DFT results

compound & space group & case & functional & remark & result & experiment \\
\hline
Ru4Ir4Ni & I4/mmm & (001) facet, film thickness 5.6 Å & DFT-PBEsol & - & E_vac − E_F 5.23 eV & - \\
ordered TaMoS2.5Se1.5 & P3m1 & - & r2SCAN+D3(BJ) & - & lattice parameter a 3.295 angstrom; c-axis length 25.05 angstrom & - \\
RbInP & C2/m & (010) facet, film thickness 4.2 Å & DFT-PBEsol & - & IP 2.08 eV & - \\
MgRh2PdB & P2/m & Cu on the Pd site (Cu_Pd), 1 in every 6 substituted & DFT-r2SCAN & - & substitutional energy 0.28 eV & - \\
chalcopyrite CdSiAs2 & - & Ga on the Cd site (Ga_Cd), 10% Ga doping & DFT-r2SCAN & - & calculated widest gap in the density of states around E_F 0.889 eV; calculated energy gap between occupied and unoccupied states 0.000 eV & undoped CdSiAs2 (chalcopyrite, I-42d): band gap = 1.55 eV (298 K, direct) \\
LiBa2CuP2 & P-6m2 & (11-20) facet, film thickness 4.3 Å & DFT-r2SCAN & - & specific surface energy 0.58 J m⁻² & - \\
Ti2Ru3Al & P4/mmm & - & DFT-r2SCAN & - & DOS near E_F (about ±0.2 eV) 0.378 states/eV per atom & - \\
CsGaP & Immm & (100) facet, film thickness 7.7 Å & DFT-r2SCAN & - & CBM depth below vacuum 2.82 eV & - \\
V15Al & Pm-3m & neutral interstitial B (B_i), periodic cell with 32 atoms & DFT-PBEsol & - & DOS near E_F (about ±0.4 eV) 1.237 states/eV per atom & - \\
ZnWO4 & P2/c & Fe substituting for Zn, 1 in 4 & DFT-PBEsol & - & total magnetization of the cell 4 Bohr magnetons; largest local magnetic moment (spin contribution) 3.418 Bohr magnetons & - \\
ordered W0.5Mo0.5STe & R3m & N on the S site (N_S) (next to 3 Mo), 1 in every 8 substituted & r2SCAN+rVV10 & doubtful & substitutional energy 1.88 eV & - \\
PtAgCu6 & P4/mmm & neutral Cu vacancy (next to 4 Ag and 8 Cu), 32-atom cell, from the pure elements & MS0 & doubtful: it includes the strain energy of another functional's geometry & formation energy 0.89 eV & - \\
MgTiZn6 & P4/mmm & Ca substituting for Mg, 1 in 4 & DFT-r2SCAN & - & substitutional energy 0.30 eV & - \\
In2AlPAs2 & I-4m2 & (100) facet, film thickness 8.3 Å & SCAN+rVV10 & - & IP 5.34 eV & - \\
Nb2Mo & I4/mmm & (001) surface, 14.6 Å film & DFT-PBEsol & - & specific surface energy 2.85 J m⁻² & - \\
MgLa2Sn9 & P4/mmm & neutral Sn vacancy (site 1 of 4), 24-atom cell & DFT-HSE06 & doubtful & DOS near E_F (about ±0.4 eV) 0.484 states/eV per atom & - \\